Computed values

Q: What does r2SCAN give for ScZr2PdCu2Al3 in Amm2?
A: The unit-cell edge length a is 4.060 Å, the cell parameter along the b axis is 11.35 Å, the c-axis length is 6.609 Å, the mass per unit volume is 5.909 g/cm³ and the average nearest-neighbor distance is 2.608 Å.

Task: estimate the r2SCAN result for Y2BiSbS6 in Pm.
Answer: unit-cell edge length a 7.550 Å, cell parameter along the b axis 4.061 Å, c-axis length 7.781 Å, mass per unit volume 4.887 g/cm³, average nearest-neighbor distance 2.651 Å and conventional unit-cell parameter β 93.34 deg

Task: estimate the r2SCAN result for CaMgGa2Al in F222.
Answer: unit-cell edge length a 6.048 Å, cell parameter along the b axis 6.051 Å, c-axis length 11.39 Å, mass per unit volume 3.679 g/cm³, average nearest-neighbor distance 2.711 Å and mean Mg–neighbor distance (8 nearest neighbors) 2.852 Å

Q: What does r2SCAN give for LaAu2ZnGa2 in P-3m1?
A: The unit-cell edge length a is 4.398 Å, the c-axis length is 7.171 Å, the mass per unit volume is 10.20 g/cm³ and the average nearest-neighbor distance is 2.718 Å.

Q: What does r2SCAN+D3(BJ) give for AsPO2F6 in P-1 (at 4 GPa)?
A: The unit-cell edge length a is 5.122 Å, the cell parameter along the b axis is 6.575 Å, the c-axis length is 6.801 Å, the mass per unit volume is 3.772 g/cm³, the average nearest-neighbor distance is 1.606 Å and the shortest F–neighbor distance in the first coordination shell is 1.504 Å.

Q: What does HSE06 give for Cu2Ga2SeTe3 in C2 (-1.2% biaxial strain in the (001) plane)?
A: The unit-cell edge length a is 13.00 Å, the cell parameter along the b axis is 5.901 Å, the c-axis length is 6.009 Å, the mass per unit volume is 5.846 g/cm³, the average nearest-neighbor distance is 2.495 Å and the shortest Te–neighbor distance in the first coordination shell is 2.570 Å.

Task: estimate the PBEsol result for Ge7S5SeTe in R3m.
Answer: unit-cell edge length a 3.848 Å, c-axis length 67.49 Å, mass per unit volume 5.038 g/cm³ and average nearest-neighbor distance 2.616 Å

Task: estimate the r2SCAN result for Ni2CuAl in Fmmm.
Answer: unit-cell edge length a 5.284 Å, cell parameter along the b axis 5.287 Å, c-axis length 6.443 Å, mass per unit volume 7.673 g/cm³, average nearest-neighbor distance 2.467 Å and mean Cu–neighbor distance (12 nearest neighbors) 2.526 Å